At the r²SCAN level, calcium peroxide (CaO2) [C2/c] (-1.5% biaxial strain in the (001) plane) (remark: without LO-TO splitting) shows a highest zone-center phonon frequency of 902 cm-1. According to SevenNet-0 (machine-learned potential), Ba2TaNO3 [Cmcm] (remark: without LO-TO splitting) has a highest zone-center phonon frequency of 822 cm-1. According to HSE06, LaCuTe [P-6m2] (on the lattice of LaPdTe) (remark: without LO-TO splitting) has a highest zone-center phonon frequency of 162 cm-1. According to r²SCAN, In5P3As2 [Imm2] (remark: without LO-TO splitting) has a highest zone-center phonon frequency of 332 cm-1.